Simulation summary

- alpha-germanium(II) selenide (Pnma, orthorhombic), 2D sheet, 1-layer slab: r²SCAN (remark: doubtful: it includes the strain energy of another functional's geometry) ΔE_f -0.1 eV/atom
- HfZrZn₂ intermetallic (P4mm, tetragonal): PW91 (remark: doubtful: it includes the strain energy of another functional's geometry) ΔE_f -0.2 eV/atom
- chalcopyrite cadmium silicon diarsenide: r²SCAN ΔE_f -0.2 eV/atom [experiment: formation enthalpy -74.5 kJ/mol]
- iridium(IV) oxide (P4₂/mnm, tetragonal): GGA-PBE ΔE_f -0.8 eV/atom [experiment: formation enthalpy -240.2 kJ/mol]
- In₂BrI (Amm2, orthorhombic): rVV10 (remark: doubtful: it includes the strain energy of another functional's geometry) ΔE_f -0.9 eV/atom
- TiNbRu₂ intermetallic (Fm-3m, cubic): optB88-vdW (remark: doubtful: it includes the strain energy of another functional's geometry) ΔE_f -0.5 eV/atom
- CoNiGeSi (P21/m): optB88-vdW (remark: doubtful: it includes the strain energy of another functional's geometry) ΔE_f -0.3 eV/atom
- Pd₃PtGe₂Si₂ (Cm, monoclinic): LDA ΔE_f -0.6 eV/atom
- Sc₂Ge₂Sb₂Te₃Se₅ (Pm, monoclinic): rev-vdW-DF2 ΔE_f -0.7 eV/atom
- pyrochlore La2Hf2O7 (Fd-3m): r²SCAN ΔE_f -3.8 eV/atom
- cadmium tin diarsenide (R-3m, rhombohedral): PET-OMAD-S (machine-learned potential) ΔE_f 0.0 eV/atom [experiment: CdSnAs2 (I-42d): formation enthalpy -60.7 kJ/mol]
- Ta2NbVN4 (Amm2): SevenNet-0 (machine-learned potential) ΔE_f -1.0 eV/atom